compound; system; theory; remark; result
bare (0001) face of ruthenium; "reaction Ru(EtCp)2 → C14H17Ru* + H* (by C-H scission; Ru(EtCp)2 = bis(ethylcyclopentadienyl)ruthenium) at a full inhibitor layer of ethanethiol (bound by EtSH → C2H5S* + ½ H2; 6.3 per nm²), less one molecule per cell,, cell footprint 1.57 nm²"; r2SCAN+rVV10; an unconfirmed saddle; "d(C–H) of the reacting pair at the TS 1.58 Å; d(H–Ru) of the reacting pair at the TS 1.71 Å; d(C–Ru) of the reacting pair at the TS 2.30 Å"
bare (110) face of tungsten; "reaction Mo(PhEt)2 → C16H19Mo* + H* (by C-H scission; Mo(PhEt)2 = bis(ethylbenzene)molybdenum) at a full inhibitor layer of butanal (bound by butanal → C4H7O* + ½ H2; 4.0 per nm²), less one molecule per cell,, cell footprint 1.48 nm²"; r2SCAN+rVV10; -; "d(C–H) of the reacting pair at the TS 1.50 Å; d(H–W) of the reacting pair at the TS 3.03 Å; d(C–W) of the reacting pair at the TS 2.46 Å"
bare (111) face of copper; "reaction Hf(NEtMe)4 → C12H31HfN4* + H* (by C-H scission; Hf(NEtMe)4 = tetrakis(ethylmethylamido)hafnium) at a full inhibitor layer of butanethiol (bound by BuSH → C4H9S* + ½ H2; 6.1 per nm²), less one molecule per cell,, cell footprint 1.48 nm²"; r2SCAN+rVV10; an unconfirmed saddle; "d(C–H) of the reacting pair at the TS 1.72 Å; d(H–Cu) of the reacting pair at the TS 2.99 Å; d(C–Cu) of the reacting pair at the TS 2.10 Å"